Simulation summary

- orthorhombic In<sub>7</sub>Sn<sub>5</sub> (Pmm2): r²SCAN average DOS within approximately ±0.4 eV of the Fermi level 0.439 states/eV per atom